Within MS-B86bl, BiAsTe3 (P21/m) is found to have an orientationally averaged effective hole mass (harmonic average) of 0.470 m_e.

Within DFT (PBEsol), Au2SiO3 (Cc) (remark: doubtful) is found to have an orientationally averaged effective hole mass (harmonic average) of 1.454 m_e.

Within AM05, CaYPS (R3m) is found to have an orientationally averaged effective hole mass (harmonic average) of 0.427 m_e.

InAlGa4PAs5 (Cm) was studied in DFT (PBEsol), where its orientationally averaged effective hole mass (harmonic average) equals 0.104 m_e and its ΔH_mix relative to InAl5PAs5 (Cm) and InGa5PAs5 (Cm) equals 0.092 meV/atom.

Within HISS, TlCrVI6 (P312) (remark: doubtful) is found to have an orientationally averaged effective hole mass (harmonic average) of 0.358 m_e.

InAlPSb (Cc) was studied in DFT (PBEsol), where its orientationally averaged effective hole mass (harmonic average) equals 0.150 m_e, its VRH shear modulus G equals 30.82 GPa, its aggregate Young's modulus Y (VRH) equals 79.10 GPa, its Hill-averaged Poisson ratio equals 0.283 and its Vickers hardness HV from an empirical formula equals 4.653 GPa.

RbCl3 (P-1) was studied in EV93 (remark: doubtful), where its orientationally averaged effective hole mass (harmonic average) equals 3.108 m_e.

Within DFT-LDA, Al5Ga3P4As4 (Cm) is found to have an orientationally averaged effective hole mass (harmonic average) of 0.286 m_e.

CsRbK2Lu4P4O2 (Amm2) was studied in r2SCAN meta-GGA (remark: doubtful), where its orientationally averaged effective hole mass (harmonic average) equals 1.367 m_e.

Zn3Sb2O6 (P2_1/c) was studied in optB86b-vdW, where its orientationally averaged effective hole mass (harmonic average) equals 3.045 m_e.

Al3GaSb3As (R3m) was studied in r2SCAN meta-GGA, where its orientationally averaged effective hole mass (harmonic average) equals 0.193 m_e, its VRH shear modulus G equals 35.50 GPa, its aggregate Young's modulus Y (VRH) equals 88.81 GPa, its ΔH_mix relative to Al3GaSb4 (P-43m) and Al3GaAs4 (P-43m) equals 26.73 meV/atom, its Hill-averaged Poisson ratio equals 0.251 and its Vickers hardness HV from an empirical formula equals 5.361 GPa.

ZnMoN2 (P6_3/mmc) was studied in r2SCAN meta-GGA, where its orientationally averaged effective hole mass (harmonic average) equals 0.795 m_e.

MgCdS2 (Cm) was studied in DFT (PBEsol), where its orientationally averaged effective hole mass (harmonic average) equals 0.568 m_e.

Within r2SCAN meta-GGA, Cd2Zn5HgS2Te6 (Amm2) (remark: doubtful) is found to have an orientationally averaged effective hole mass (harmonic average) of 0.234 m_e.

BaSrMgH6 (P3m1) was studied in DFT-LDA, where its orientationally averaged effective hole mass (harmonic average) equals 0.851 m_e, its ΔH_mix relative to Ba2MgH6 (P-3m1) and Sr2MgH6 (P-3m1) equals 11.97 meV/atom and its median energy of optical excitations equals 5.425 eV.

Within TASK, AgAsO3 (C2/m) (remark: doubtful) is found to have an orientationally averaged effective hole mass (harmonic average) of 1.108 m_e.